Calculated properties

| Crystal | Symmetry | Method | Result |
|---|---|---|---|
| lanthanum silver silicide (LaAg3Si2) | C2/m | r²SCAN | intraband plasma frequency 3.54 eV; √⟨v_F²⟩ 5.96 ×10⁵ m/s; ρ0λ product 24.5 ×10⁻¹⁶ Ω m²; minimum plasma energy ħω_p 2.60 eV; largest principal value of ωp 4.28 eV; figure of merit ρλ along the optimal transport axis 17.4 ×10⁻¹⁶ Ω m² |
| Li8InO6 | R-3 | r²SCAN | intraband plasma frequency 1.30 eV; √⟨v_F²⟩ 1.08 ×10⁵ m/s; ρ0λ product 34.5 ×10⁻¹⁶ Ω m²; minimum plasma energy ħω_p 1.28 eV; largest principal value of ωp 1.30 eV; figure of merit ρλ along the optimal transport axis 34.5 ×10⁻¹⁶ Ω m² |
| palladium gold bismuth antimonide (Pd3AuBi6Sb2) | R-3 | r²SCAN+rVV10 | intraband plasma frequency 3.75 eV; √⟨v_F²⟩ 5.87 ×10⁵ m/s; ρ0λ product 22.0 ×10⁻¹⁶ Ω m²; minimum plasma energy ħω_p 3.62 eV; largest principal value of ωp 3.99 eV; figure of merit ρλ along the optimal transport axis 20.2 ×10⁻¹⁶ Ω m² |
| BaCo2Ga6Al3 | P6/mmm | r²SCAN | intraband plasma frequency 3.25 eV; √⟨v_F²⟩ 7.49 ×10⁵ m/s; ρ0λ product 35.6 ×10⁻¹⁶ Ω m²; minimum plasma energy ħω_p 2.83 eV; largest principal value of ωp 3.95 eV; figure of merit ρλ along the optimal transport axis 24.2 ×10⁻¹⁶ Ω m² |
| intermetallic Y2NiPt3Ga4 | P-4m2 | r²SCAN | intraband plasma frequency 3.98 eV; √⟨v_F²⟩ 4.39 ×10⁵ m/s; ρ0λ product 14.9 ×10⁻¹⁶ Ω m²; minimum plasma energy ħω_p 2.58 eV; largest principal value of ωp 4.52 eV; figure of merit ρλ along the optimal transport axis 11.5 ×10⁻¹⁶ Ω m² |
| Cu3Ti-type Cu3Sn | - | r²SCAN | intraband plasma frequency 7.42 eV; √⟨v_F²⟩ 10.9 ×10⁵ m/s; ρ0λ product 9.94 ×10⁻¹⁶ Ω m²; minimum plasma energy ħω_p 7.20 eV; largest principal value of ωp 7.66 eV; figure of merit ρλ along the optimal transport axis 9.50 ×10⁻¹⁶ Ω m² |
| intermetallic Ni2Rh5Pt | I4/mmm | r²SCAN | intraband plasma frequency 6.83 eV; √⟨v_F²⟩ 5.03 ×10⁵ m/s; ρ0λ product 5.64 ×10⁻¹⁶ Ω m²; minimum plasma energy ħω_p 6.77 eV; largest principal value of ωp 6.96 eV; figure of merit ρλ along the optimal transport axis 5.49 ×10⁻¹⁶ Ω m² |
| intermetallic BaPdCuAl5 | Imm2 | r²SCAN | intraband plasma frequency 4.92 eV; √⟨v_F²⟩ 7.92 ×10⁵ m/s; ρ0λ product 17.2 ×10⁻¹⁶ Ω m²; minimum plasma energy ħω_p 4.28 eV; largest principal value of ωp 5.81 eV; figure of merit ρλ along the optimal transport axis 12.6 ×10⁻¹⁶ Ω m² |
| strontium scandium zirconium oxide (Sr2ScZrO6) | C2/m | r²SCAN | intraband plasma frequency 1.51 eV; √⟨v_F²⟩ 1.37 ×10⁵ m/s; ρ0λ product 31.8 ×10⁻¹⁶ Ω m²; minimum plasma energy ħω_p 1.39 eV; largest principal value of ωp 1.59 eV; figure of merit ρλ along the optimal transport axis 29.5 ×10⁻¹⁶ Ω m² |
| intermetallic ZrTa2Mn3 | P4/mmm | r²SCAN | intraband plasma frequency 4.47 eV; √⟨v_F²⟩ 4.35 ×10⁵ m/s; ρ0λ product 12.8 ×10⁻¹⁶ Ω m²; minimum plasma energy ħω_p 4.00 eV; largest principal value of ωp 4.70 eV; figure of merit ρλ along the optimal transport axis 12.0 ×10⁻¹⁶ Ω m² |
| lanthanum germanide (La2Ge9) | Pmmn | r²SCAN | intraband plasma frequency 3.48 eV; √⟨v_F²⟩ 6.04 ×10⁵ m/s; ρ0λ product 25.9 ×10⁻¹⁶ Ω m²; minimum plasma energy ħω_p 1.67 eV; largest principal value of ωp 4.50 eV; figure of merit ρλ along the optimal transport axis 15.9 ×10⁻¹⁶ Ω m² |
| intermetallic MgZr3Pd4 | I4/mmm | r²SCAN | intraband plasma frequency 4.45 eV; √⟨v_F²⟩ 4.22 ×10⁵ m/s; ρ0λ product 11.1 ×10⁻¹⁶ Ω m²; minimum plasma energy ħω_p 3.95 eV; largest principal value of ωp 4.69 eV; figure of merit ρλ along the optimal transport axis 10.1 ×10⁻¹⁶ Ω m² |
| Np2AsN2 | P-3m1 | r²SCAN | intraband plasma frequency 1.72 eV; √⟨v_F²⟩ 1.82 ×10⁵ m/s; ρ0λ product 32.8 ×10⁻¹⁶ Ω m²; minimum plasma energy ħω_p 1.43 eV; largest principal value of ωp 1.85 eV; figure of merit ρλ along the optimal transport axis 29.8 ×10⁻¹⁶ Ω m² |
| intermetallic Sc4Cu3Ag | P4/mmm | r²SCAN | intraband plasma frequency 4.94 eV; √⟨v_F²⟩ 5.10 ×10⁵ m/s; ρ0λ product 10.7 ×10⁻¹⁶ Ω m²; minimum plasma energy ħω_p 4.81 eV; largest principal value of ωp 5.01 eV; figure of merit ρλ along the optimal transport axis 9.95 ×10⁻¹⁶ Ω m² |
| titanium cobalt carbide (Ti2Co6C) | Fm-3m | r²SCAN | intraband plasma frequency 2.19 eV; √⟨v_F²⟩ 2.74 ×10⁵ m/s; ρ0λ product 28.4 ×10⁻¹⁶ Ω m²; transport spin polarisation -81 % |
| LiAgRuBr6 | P-31c | r²SCAN+rVV10 | intraband plasma frequency 0.44 eV; √⟨v_F²⟩ 0.79 ×10⁵ m/s; ρ0λ product 221 ×10⁻¹⁶ Ω m²; minimum plasma energy ħω_p 0.37 eV; largest principal value of ωp 0.47 eV; figure of merit ρλ along the optimal transport axis 204 ×10⁻¹⁶ Ω m² |
| Ba4GaAs4 | P42/nmc | r²SCAN+rVV10 | intraband plasma frequency 1.80 eV; √⟨v_F²⟩ 2.33 ×10⁵ m/s; ρ0λ product 36.7 ×10⁻¹⁶ Ω m² |
| intermetallic SrLa4Au5 | P4/mmm | r²SCAN | intraband plasma frequency 4.56 eV; √⟨v_F²⟩ 5.66 ×10⁵ m/s; ρ0λ product 13.9 ×10⁻¹⁶ Ω m²; minimum plasma energy ħω_p 3.95 eV; largest principal value of ωp 4.84 eV; figure of merit ρλ along the optimal transport axis 12.2 ×10⁻¹⁶ Ω m² |
| Sr2Ga2Al3 | C2/m | r²SCAN | intraband plasma frequency 3.70 eV; √⟨v_F²⟩ 5.69 ×10⁵ m/s; ρ0λ product 22.0 ×10⁻¹⁶ Ω m²; minimum plasma energy ħω_p 2.93 eV; largest principal value of ωp 4.26 eV; figure of merit ρλ along the optimal transport axis 17.4 ×10⁻¹⁶ Ω m² |
| intermetallic Ca6AgGa5 | Cmmm | r²SCAN | intraband plasma frequency 5.00 eV; √⟨v_F²⟩ 6.90 ×10⁵ m/s; ρ0λ product 14.7 ×10⁻¹⁶ Ω m²; minimum plasma energy ħω_p 4.62 eV; largest principal value of ωp 5.20 eV; figure of merit ρλ along the optimal transport axis 13.4 ×10⁻¹⁶ Ω m² |
| intermetallic V2Ru5Ir | Amm2 | r²SCAN | intraband plasma frequency 4.88 eV; √⟨v_F²⟩ 3.48 ×10⁵ m/s; ρ0λ product 7.86 ×10⁻¹⁶ Ω m²; minimum plasma energy ħω_p 4.28 eV; largest principal value of ωp 5.80 eV; figure of merit ρλ along the optimal transport axis 5.46 ×10⁻¹⁶ Ω m² |
| PtAg2Au5 | Pbam | r²SCAN | intraband plasma frequency 6.57 eV; √⟨v_F²⟩ 10.1 ×10⁵ m/s; ρ0λ product 12.4 ×10⁻¹⁶ Ω m²; minimum plasma energy ħω_p 6.42 eV; largest principal value of ωp 6.65 eV; figure of merit ρλ along the optimal transport axis 11.7 ×10⁻¹⁶ Ω m² |
| intermetallic Mg3Rh2Ag3 | P-62m | r²SCAN | intraband plasma frequency 5.12 eV; √⟨v_F²⟩ 7.24 ×10⁵ m/s; ρ0λ product 14.7 ×10⁻¹⁶ Ω m²; minimum plasma energy ħω_p 4.62 eV; largest principal value of ωp 5.36 eV; figure of merit ρλ along the optimal transport axis 13.7 ×10⁻¹⁶ Ω m² |
| La8Si5Sb | I-4 | r²SCAN | intraband plasma frequency 1.34 eV; √⟨v_F²⟩ 1.63 ×10⁵ m/s; ρ0λ product 50.6 ×10⁻¹⁶ Ω m²; minimum plasma energy ħω_p 1.04 eV; largest principal value of ωp 1.78 eV; figure of merit ρλ along the optimal transport axis 30.6 ×10⁻¹⁶ Ω m² |